Simulation summary

Calculations on rhombohedral HgPd₂Se₃ (#166) with HSE06 hybrid DFT yield a computed VBM–CBM gap of 0.11 eV.